Simulation summary

1. surface reaction SiCl3CH3_ads → CH3_ads + SiCl3_ads over Mo(110): harmonic transition-state theory on rev-vdW-DF2 (remark: this method missed its lab check on barriers; the path may rise further; only an estimate, as no saddle converged; further bonds break past the saddle) log10 of the forward rate constant in s⁻¹ (200 °C) 10.7, log10 of the forward rate constant in s⁻¹ (300 °C) 10.9, log10 of the forward rate constant in s⁻¹ (400 °C) 11.1, log10 of the backward rate constant in s⁻¹ (300 °C, per site at unit coverages) -3.2, log10 of the reaction probability per collision from the gas (300 °C) -0.1
2. one Mo atom on free-standing monolayer h-BN with a single N vacancy: RPBE on r2SCAN+rVV10 geometries (remark: the same calculation in r2SCAN+rVV10 missed its lab check) binding energy (at its deepest site, against the free atom, positive if bound) 3.27 eV, energy relative to the free atom (at the transition state for passing through) -0.10 eV, energy relative to an adatom on the pristine sheet (at its deepest site) -3.40 eV, energy relative to an adatom on the pristine sheet (at the transition state for passing through) -0.23 eV
3. gas-phase dissociation Ta(NtBu)F2⁺ → TaF2⁺ + NtBu: ωB97M-V//ωB97X-D3(BJ) (remark: not checked against measurements) dissociation energy at 0 K 6.04 eV
4. gas-phase reaction WCl5 + Si(OCH3)(OSiH3)3 → W(CH3O)Cl4 + SiCl(OSiH3)3, second reactant: a molecular model of a methoxy group; surface modeled: silica: ωB97M-V//ωB97X-D3(BJ) (remark: not checked against measurements; strong spin-orbit coupling is left out) activation enthalpy at 298 K (from separated reactants, doublet path) 11.6 kJ/mol
5. amorphous-phase InGaZnO4, H atom (neighbours Zn at 1.60 Å (which has 3 O), In at 1.90 Å (5 O); nearest O at 2.59 and 2.61 Å) at an O vacancy holding two H (charge 0; as two H on metals; the missing O was bonded to 3 In and 1 Zn; nearest metals Zn at 1.9 Å, In at 2.2 Å, In at 2.2 Å, In at 2.3 Å and Zn at 3.0 Å): r²SCAN (remark: such values missed their lab check, which had only other elements; a learned potential made the glass) quadrupole coupling C_Q of ²H 0.073 MHz, field-gradient asymmetry η 0.30
6. SiH(NMe2)3 adsorbed on TiN(111), with a full layer of O in the places of the next N, coverage 1.08 per nm², intact: rev-vdW-DF2 (remark: an idealized termination; at best metastable, as a reacted form is lower in r2SCAN+rVV10; a bond of the surface opens) shortest bond from adsorbate N to surface Ti 2.28 Å
7. short-circuited CoSi2(001)/Hf0.5Zr0.5O2(001)/CoSi2(001) capacitor with a ferroelectric Pca2_1 film and Si-terminated electrodes, 12 cation planes thick, ordered alloy, fluorite-type CoSi2 strained to fit the film, abrupt single-domain model, polarization counted from cubic fluorite: r2SCAN+rVV10 (remark: not checked against measurements; the electrode is strained by up to 5.1%) out-of-plane electric field in the film (negative if it opposes the polarization) -0.1 MV/cm
8. gaseous AlCl3(OH2)⁺, doublet, cation of: aquatrichloroaluminium: ωB97X-D3(BJ) largest Cl-Al-O angle 107 degrees
9. HfZrO4 (Pc), Hf-site Co, net spin 4 μB at charge +1 and 5 μB at charge 0, in a metastable form at charge +1: HISS (remark: the same atoms are lower as another defect; may be a broken-symmetry spin state; the carrier changes its orbital on the way; the host also self-traps holes; from an extrapolated curve; such barriers missed their lab check, and real ones can be far lower) classical capture barrier from the configuration-coordinate curves (hole capture at charge 0) 0.04 eV
10. Cu2O (Pn-3m), Cu-site Ta: DD-RSH-CAM (remark: this charge state isn't settled) distance from the Ta atom to its nearest neighbour, O (charge +3) 1.81 Å, displacement of the Ta atom from the lattice site (charge +3) 0.42 Å, distance from the Ta atom to its nearest neighbour, O (charge +1) 1.95 Å, displacement of the Ta atom from the lattice site (charge +1) 0.02 Å, distance from the Ta atom to its nearest neighbour, O (charge -1) 1.75 Å, displacement of the Ta atom from the lattice site (charge -1) 0.17 Å
11. gas-phase reaction Zr(OMe)4(PMe3) → Zr(OMe)4 + PMe3: a collision-limit estimate on r2SCAN-D4//PBE0-D3(BJ) (remark: not checked against measurements; at the collision or kT/h limit) log10 of an upper bound on the high-pressure rate constant in s⁻¹ (300 °C) 13.1
12. SiOCH model surface of methylated a-SiO2 (2.8 Si-CH3/nm², 1.4 OH/nm²), reaction [C4H11NSi]H* + RuO4 → [C4H11NSi]ORuO2(OH)* at a full inhibitor layer of bis(dimethylamino)dimethylsilane (bound by SiMe2(NMe2)2 + H* → SiC4H12N* + C2H7N; 0.7 per nm²), 1.45 nm² cell: HSE06-D3(BJ)//r2SCAN+rVV10 (remark: not checked against measurements; one patch of a glass that a learned potential made; the slab may have a lower form) reaction energy (from the separated reactants to the adsorbed products) -2.29 eV